Computed values

The reaction AlBr* + F* + SiBr4(g) → AlBr2* + SiFBr3(g) at a top Al atom (originally bonded to 6 F) on (011̄2) surface of α-AlF₃ at its hexacoordinate site (periodic surface cell, 1.92 nm² in area) was studied in ωB97M-V//r2SCAN+rVV10 (remark: not checked against measurements; a state may be metastable), where its reaction energy of ligand uptake equals 0.32 eV. Within harmonic transition-state theory on rev-vdW-DF2, SiH₂F* → SiHF* + H* on Si-terminated ZrSi₂(021) (c < a < b) (remark: this method missed its lab check on barriers) is found to have a log10 kf(200 °C) in s⁻¹ of 7.7, a log10 kf(300 °C) in s⁻¹ of 8.6, a log10 kf(400 °C) in s⁻¹ of 9.2 and a base-10 logarithm of the per-site reverse rate constant in s⁻¹ at 300 °C and unit coverages of 5.9. Within DD-PBE0 on HSE06 geometries, As on N's site next to Li on Ga's site in wurtzite GaN in P63mc (charge +1, spin 1/2, about C1 symmetry, nucleus: N with 3 Ga at 1.89 to 1.91 Å and 1 Li at 1.93 Å, 2.84 Å from the atom with the most spin) (remark: a lower, rearranged state exists) is found to have a ¹⁴N Fermi contact hyperfine constant of 15.3 MHz, a ¹⁴N anisotropic hyperfine constant b (A∥ = a + 2b) of 4.96 MHz, a quadrupolar coupling constant CQ for nitrogen-14 of -1.41 MHz and a spin density integrated over the atom's Voronoi cell of 0.098 electrons. Within r2SCAN+rVV10, one Kr atom in La₂Si₂O₇ glass (most stable site in a single supercell, center 2.49 Å from the nearest unperturbed host atom, shortest guest–host distance d(Kr–O) = 2.70 Å) (remark: not checked against measurements; a learned potential made the glass) is found to have a solution energy E_sol (gas-phase reference, negative = bound) of 1.09 eV and a solution-energy zero-point correction ΔE_ZPE of 0.03 eV. Within rev-vdW-DF2, 6-layer MoS₂ in the AbA CaC AbA BcB AbA BcB stacking sequence (stacking sequence read from the bottom up, capital letters denote anions) (remark: not checked against measurements) is found to have a lattice constant set equal to that of the freestanding monolayer of 3.163 Å, a potential step (top vacuum minus bottom vacuum) of -63.4 mV and a 2D electric polarization along the upward surface normal of -0.561 pC/m. Within LAK on r2SCAN geometries, an O atom (bonded to 3 In; 3.75 Å from the defect) at an O vacancy (charge 0; the missing O was bonded to 2 In and 2 Zn; nearest metals In at 1.6 Å, Zn at 1.9 Å, In at 2.2 Å, Zn at 2.7 Å and In at 3.8 Å) in amorphous In-Zn oxide (In:Zn = 5:1) (remark: such values missed their lab check; a learned potential made the glass; it may ionize in a larger cell) is found to have a ¹⁷O QCC (C_Q) of 2.69 MHz. Within r2SCAN+rVV10, the band of the B-O stretch of OH bonded to B and Hf (mixed with the Si-O stretch of O bonded to B and Si; one mode per cell) at the reacting site after the step B-O-H* + HfCl4 → B-O-HfCl3* + HCl (earlier: BCl3 binds at O-H and loses Cl as HCl, then H2O replaces the grafted group's Cl with OH, releasing HCl (twice)) on (101)-oriented alpha-cristobalite SiO₂ with 4.9 Q3 Si-OH surface sites per nm² (computational cell 1.6 nm² in area) (remark: not checked against measurements; the product may have lower forms) is found to have an infrared band strength per cell for out-of-plane polarisation of 0.7 km/mol. the Au monomer at an A step (square microfacet) on Ag(111) was studied in transition-state theory on PBEsol with r2SCAN+rVV10's prefactor (remark: the same calculation in r2SCAN+rVV10 missed its lab check on barriers), where its Γ_hop per path on the terrace at 25 °C equals 3.6e+10 s⁻¹. Zn-site Mg adjacent to Zn-site Li (Mg_{Zn}–Li_{Zn}) in InGaZnO₄ in P2/m (Ga and Zn ordered in rows, charge 0, spin 1/2, about C1 symmetry, nucleus: Ga with 4 O at 1.84 to 1.88 Å, 2.65 Å from the atom with the most spin) was studied in PBEsol on HSE06 geometries, where its ⁶⁹Ga nuclear quadrupole coupling eQV_zz/h equals 10.9 MHz and its spin density integrated over the atom's Voronoi cell equals -0.002 electrons. Within rev-vdW-DF2, atomic I adsorbed on Ru/Si-terminated CsCl-type RuSi(110) precovered with 16.5 Ru per nm² (slab area 0.97 × 10⁻¹⁴ cm² per cell) (remark: this method missed its lab check on clean surfaces; the program warned about an electronic state) is found to have a binding energy to the surface (negative if bound) of -3.74 eV and an adsorption energy difference from the bare surface (positive if weaker) of -1.01 eV. Within HSE06 on r2SCAN geometries, cubic ZnS (F-43m) with Al/(Al+Zn) = 6.25% (1.6×10²¹ cm⁻³) (periodic dopants in charge state q = 0, undoped lattice parameters from r2SCAN, w/o SOC) (remark: this method missed its lab check; the sampled k-points may miss some valleys) is found to have a blue shift of the absorption edge of the undoped host at the same electron concentration in jellium of 1.252 eV, an optical mass m_opt with the donors replaced by host atoms and jellium at the same free-electron count of 0.462 m₀ and an unscreened plasma frequency of the undoped host with the same number of electrons in a jellium background of 2.18 eV. Within HSE06 on r2SCAN geometries, an O atom (neighbours Ga at 1.90 Å (which has 4 O), Zn at 1.99 Å (4 O), Zn at 2.07 Å (4 O), Zn at 2.10 Å (4 O); 2.2 Å from the defect) at an O vacancy (charge +2; the missing O was bonded to 2 Ga and 1 Zn; nearest metals Ga at 2.0 Å, Zn at 2.5 Å, Zn at 3.1 Å, Ga at 3.2 Å and Zn at 3.4 Å) in amorphous In-Ga-Zn oxide (In:Ga:Zn = 1:3:6) (remark: such values missed their lab check; a learned potential made the glass; includes a lasting rearrangement of the glass) is found to have a ¹⁷O QCC (C_Q) of -3.00 MHz and an asymmetry parameter of the nuclear quadrupole interaction of 0.67.